## Rh2Al2Si (P-3m1)
mBEEF results
density of electronic states g(E) within roughly 0.2 eV on either side of the Fermi level: 0.374 states/eV per atom

## CoCaSb2 (P4/nmm, No. 129), at 6 GPa
BEEF-vdW results
density of electronic states g(E) within roughly 0.2 eV on either side of the Fermi level: 0.535 states/eV per atom
spin polarisation of the electronic states near the Fermi level: 10.13 %
largest atomic spin magnetic moment: 0.615 Bohr magnetons

## Ni4FeV (Cmmm, No. 65)
DFT (r2SCAN) results
remark: doubtful
net spin moment: 0.00 Bohr magnetons per atom

## Sn3Zn6In2Sr4Ge5 (Fmm2, No. 42), +1.5% biaxial strain in the (001) plane, other dimensions held
DFT (r2SCAN) results
calculated VBM–CBM gap: 0.00 eV

## GaBP2 (P-4m2, No. 115)
optB88-vdW results
C13: 60.79 GPa
C33: 207.7 GPa
C44: 91.93 GPa
Hill-averaged Poisson ratio: 0.198
Vickers hardness HV from an empirical formula: 11.88 GPa
vL (polycrystal): 7.592 km/s

## La4SeS3O4 (Cm), at 4 GPa
DFT (PBEsol) results
remark: doubtful
direction-averaged hole mass mh (harmonic mean): 0.823 m_e

## Au8TaZr (Cmmm, No. 65)
DFT (r2SCAN) results
formation energy per atom: -0.16 eV/atom

## OsMnTa2 (P4/mmm, No. 123)
DFT (LDA) results
remark: doubtful: it includes the strain energy of another functional's geometry
formation energy per atom: -0.24 eV/atom

## Al2Ga5InAs8 (C2, No. 5)
DFT (PBEsol) results
direction-averaged hole mass mh (harmonic mean): 0.104 m_e

## Ti2FeSi2 (P4/mbm, No. 127)
DFT (PBEsol) results
net spin moment: 0.17 Bohr magnetons per atom

## Fe7Ga (I4/mmm)
DFT (PBEsol) results
remark: without LO-TO splitting
highest Γ-point phonon frequency: 301 cm⁻¹

## CrVCaB6 (Imm2, No. 44), +0.8% biaxial strain in the (001) plane
DFT (r2SCAN) results
density of electronic states g(E) within roughly 0.2 eV on either side of the Fermi level: 0.384 states/eV per atom
E_strain: 1.653 meV atom⁻¹
direction-averaged in-plane stress σip (positive for tension): 3.445 GPa

## TaCrNi2O6 (R3, No. 146)
DFT (PBEsol) results
average volume per atom: 10.0 Å³/atom

## AlGaTe3 (Pmm2)
MGGAC results
calculated VBM–CBM gap: 1.21 eV

## Mn2LuGe2 (I4/mmm, No. 139)
PET-OMat-S (machine-learned potential) results
average volume per atom: 16.3 Å³/atom

## Al3GaInY2As7 (Cm, No. 8)
DFT (r2SCAN) results
mass per unit volume: 4.343 g/cc
mean nearest-neighbor separation: 2.517 Å
unit cell dimension a: 18.75 Å
unit cell dimension b: 4.166 Å
unit-cell parameter c: 10.21 Å
lattice parameter β (conventional cell): 111.8 deg